c-Si, iron substitutional, in its lowest form at each charge
functional: HSE06
remark: the spin is unsure
relaxation volume in charge state 0: 2.3 Å³
minimum dE_f/dε over defect orientations for biaxial tensile strain in the (001) plane, charge state 0: -41 meV/%
max. slope of formation energy vs. (001) biaxial tensile strain across orientational variants of the defect, charge 0: 29 meV/%
rate of change of the formation energy with uniaxial-stress tensile strain along [110], q = 0, lowest value over orientations: -33 meV/%
strain derivative of the defect formation energy for uniaxial stress along [110] (tensile strain positive), charge state 0, maximum over defect orientations: 59 meV/%

monoclinic ZrO2 [P21/c, no. 14], carbon–vacancy complex (C_O–V_O), charge -1, spin 1/2, on the O site with 4 Zr at a mean 2.21 Å and the O site with 3 Zr at a mean 2.09 Å, about C1 symmetry, nucleus: Zr with 5 O at 2.11 to 2.20 Å and 1 C at 2.12 Å, 4.15 Å from the atom with the most spin
functional: DD-PBE0 on HSE06 geometries
N↑ − N↓ in the atom's Voronoi cell: 0.155 electrons

[Co(H2O)6]²⁺ + CHO2⁻ = [Co(CHO2)(H2O)5]⁺ + H2O (aqueous), ligand, in any protonation state: formate
functional: r2SCAN-D4/SMD//B3LYP-D4 with 12 explicit outer waters
remark: the same calculation in ωB97M-V/SMD missed its lab check; the method's mean absolute error on like measurements is 1.9 log units
common logarithm of the equilibrium binding constant at 25 °C: 3.5

H loss from CH3CHCH2* to give CH3CHCH* and H* on Si-terminated C49-TiSi2(021) (a axis shortest, b axis longest)
functional: r2SCAN+rVV10//rev-vdW-DF2
remark: not checked against measurements
reaction energy with each species adsorbed separately: -0.19 eV

amorphous InGaZnO4 of low density (5.53 g/cm³), O atom (bonded to 1 In and 2 Zn; 3.78 Å from the defect) at interstitial H (charge +1; as a hydroxyl; nearest metals Zn at 2.5 Å, Zn at 2.5 Å, In at 2.8 Å, Zn at 3.4 Å and In at 3.5 Å)
functional: r²SCAN
remark: such values missed their lab check; a learned potential made the glass
¹⁷O quadrupolar coupling constant C_Q: 4.82 MHz
asymmetry parameter η of the electric field gradient tensor: 0.40

MoO2Br* on the Si-terminated hexagonal MoSi2(10-11) surface
functional: detailed balance with unit sticking on rev-vdW-DF2
remark: this method missed its lab check on binding energies
log10(k_des/s⁻¹) at 200 °C: -31.4
log10(k_des/s⁻¹) at 300 °C: -22.6
log10(k_des/s⁻¹) at 400 °C: -16.5

gaseous Ni(EtCp)H, name: (ethylcyclopentadienyl)hydridonickel
functional: r2SCAN-D4//ωB97X-D3(BJ)
remark: not checked against measurements; the double hybrid and the other functionals disagree
vertical EA: 0.97 eV
EA_adiab: 1.05 eV

amorphous In-Ga-O with In:Ga = 1:1, In atom (bonded to 5 O; 3.92 Å from the defect) at an O vacancy holding two H (charge 0; as two H on metals; the missing O was bonded to 2 In and 1 Ga; nearest metals Ga at 1.9 Å, In at 2.1 Å, In at 2.2 Å, Ga at 3.6 Å and In at 3.7 Å)
functional: HSE06 on r2SCAN geometries
remark: such values missed their lab check, which had only other elements; a learned potential made the glass; the sign means little, as η is near 1
QCC C_Q for In-115: 161 MHz

an isolated pair of neutral Al and Y atoms, lowest electronic state found, positive if the Y end is positive
functional: scalar-relativistic r2SCAN
dipole moment at R = 0.5 Å: 3.28 D
dipole moment at R = 0.6 Å: 3.87 D
dipole moment at R = 0.7 Å: 4.02 D
dipole moment at R = 0.8 Å: 3.83 D
dipole moment at R = 0.9 Å: 4.73 D
dipole moment at R = 1 Å: 4.02 D

gas-phase reaction SiI3N(C(CH3)(NCH(CH3)2))(CH(CH3)2) → SiI3N(C(CH3)(NCH(CH3)2))(CHCH3) + CH3
functional: a collision-limit estimate on ωB97M-V//PBE0-D3(BJ) with Lindemann falloff
remark: not checked against measurements
log10 of the upper-bound rate coefficient in s⁻¹ (300 °C, 100 Pa N2 buffer gas): -10.1

amorphous In-Ga-Zn-O (In:Ga:Zn = 1:1:2), O atom (bonded to 1 In and 3 Zn; 2.66 Å from the defect) at an O vacancy holding two H (charge 0; as two H on metals; the missing O was bonded to 2 In and 2 Zn; nearest metals Zn at 1.8 Å, In at 2.2 Å, In at 2.4 Å, Zn at 3.0 Å and Ga at 3.4 Å)
functional: HSE06 on r2SCAN geometries
remark: such values missed their lab check; a learned potential made the glass
¹⁷O quadrupolar coupling constant C_Q: 1.16 MHz

elementary step cyclo[C(CH2CH3)(SiI)CHCHCHCH]* → C5H4Et* + SiI* on the silicon-terminated CoSi2(111) surface
functional: r2SCAN+rVV10//rev-vdW-DF2
remark: not checked against measurements
reaction energy with each species adsorbed separately: -0.51 eV

the gas-phase reaction SbH2(vinyl) → SbH2 + vinyl
functional: a collision-limit estimate on ωB97M(2)//PBE0-D3(BJ)
remark: not checked against measurements
maximum possible log10 k∞ at 200 °C, k∞ in s⁻¹: -12.1
maximum possible log10 k∞ at 300 °C, k∞ in s⁻¹: -6.8
maximum possible log10 k∞ at 400 °C, k∞ in s⁻¹: -3.1

α-cristobalite SiO2(101) with 4.9 single silanols per nm², ordered monolayer of the silanetriol C12H28O3Si (O-H* + R-Si(OH)3 → O-Si(OH)2R* + H2O, R = dodecyl)
functional: rev-vdW-DF2
remark: this kind of calculation missed its lab check; the silanes aren't cross-linked
most favorable packing density by energy per molecule (2.45 or 4.9): 4.90 molecules/nm²

free-standing GaS monolayer with an Al adatom
functional: rev-vdW-DF2
remark: not checked against measurements
binding energy of the free neutral atom to the sheet (positive if bound): 1.04 eV

H2S adsorbed on bare GaN(10-10), coverage 1.01 per nm², reacted: split into SH (on Ga) and H (on N), 1 S-H bond opened
functional: HSE06-D3//r2SCAN+rVV10
remark: not checked against measurements
reactive adsorption energy relative to the gas-phase molecule (negative = exothermic): -2.88 eV

free-standing (112) slab of tetragonal (P42/nmc) Hf0.5Zr0.5O2 with 8 cation layers, indexed on a 3.6 × 3.6 × 5.2 Å cell, Hf and Zr in alternate planes, with 1 HF taken up on each face per 37 Å² cell
functional: r2SCAN+rVV10
remark: not checked against measurements; it may have no barrier to the lower form; sensitive to the arrangement of H; only metastable
effective coordination number (ECN) in cation layer 1, counting from the face with higher E_vac: 5.6
effective coordination number (ECN) in cation layer 2, counting from the face with higher E_vac: 6.0
effective coordination number (ECN) in cation layer 3, counting from the face with higher E_vac: 6.9
effective coordination number (ECN) in cation layer 4, counting from the face with higher E_vac: 6.4
effective coordination number (ECN) in cation layer 5, counting from the face with higher E_vac: 6.5
effective coordination number (ECN) in cation layer 6, counting from the face with higher E_vac: 7.0

Nb4N5 [I4/m, no. 87]
functional: RPBE//rev-vdW-DF2
remark: not checked against measurements
ΔfH at T = 298 K, harmonic, referenced to Nb(s) + N2(g) at p(N2) = 1 bar: -0.870 eV per atom

model native oxide of Mo: a-MoO3, 4.1 OH nm⁻², reaction O-[C3H9Si]* + HfCl4 → O-HfCl3* + [C3H9Si]Cl at a full inhibitor layer of (dimethylamino)trimethylsilane (bound by SiMe3(NMe2) + H* → SiC3H9* + C2H7N; 2.7 per nm²), 1.46 nm² cell, gas at 10 Pa
functional: transition-state theory on ωB97M-V//r2SCAN+rVV10
remark: not checked against measurements; an unconfirmed saddle; one patch of a glass that a learned potential made; with estimated vibrations
common logarithm of the forward reaction rate coefficient (per second, from the adsorbed state) at 250 °C: -2.6

clean (111) surface of copper, surface Cu atom (bonded to 9 Cu, and to Ge of the adsorbate; level with the adsorbate-free surface's top heavy atom; one of 3 alike) beside reacted GeCl2 (split into Ge (on Cu) and 2 × Cl (on Cu)), coverage 1.14 per nm²
functional: r2SCAN on r2SCAN+rVV10 geometries
remark: other products may be lower
Q_Bader of Cu (ground state): -0.10 e
Q_Bader of Cu (final state, incl. core-hole charge): 0.39 e

CsCu4S3 [P4/mmm, no. 123], r2SCAN structure
functional: r2SCAN + Boltzmann transport with a constant mean free path
remark: this method missed its lab check; so anisotropic that a polycrystal's value can lie far from the mean
apparent carrier density 1/(e·abs(⟨RH⟩)) at 295 K: 1.15 ×10²² cm⁻³
Hall mobility μH at 295 K per nanometer of mean free path: 1.77 cm²/(V s)

CuAl2-type Zr2Si(101), Zr termination, smooth bare surface, cut with its top layer 0.38 Å above the next (Si) layer, primitive surface cell
functional: r²SCAN
first-to-second-layer spacing relaxation, Δd12 (contraction negative): -40.0 %

SrTiO3 (perovskite, 4 f.u. cell, 1 Hf in place of Ti), (110) film clamped to the lattice of SrRuO3, space group P1, pseudocubic axes a ≤ b, single domain at 0 K and fixed strain
functional: PBEsol
remark: the same calculation in r2SCAN+rVV10 missed its lab check; for one orientation of the dopants; seems to include a switch that may be irreversible; the cell is polar, so this may be a frozen ferroelectric's response; r2SCAN+rVV10 missed a lab check of how strain shifts anatase's soft mode; omits the quantum motion that keeps real SrTiO3 non-polar
induced polarization along the film normal at E = 1 MV/cm (softer bias polarity): 21.07 μC/cm2
out-of-plane Wst at 1 MV/cm (softer field polarity): 4.79 J/cm³

zincblende GaAs [F-43m, no. 216], rhenium replacing gallium, in the growth that favours it most, with chemical potentials relative to the elements of 0 eV for Re and -0.75 eV for Ga
functional: r2SCAN with HSE06 band edges
remark: not checked against measurements
formation energy (charge +2, Fermi level at VBM): 2.16 eV
formation energy (charge +1, Fermi level at VBM): 2.10 eV
formation energy (charge 0, Fermi level at VBM): 2.37 eV
formation energy (charge -1, Fermi level at VBM): 3.80 eV
formation energy (charge -2, Fermi level at VBM): 5.50 eV
ΔHf (EF = E_VBM + Eg/2): 2.37 eV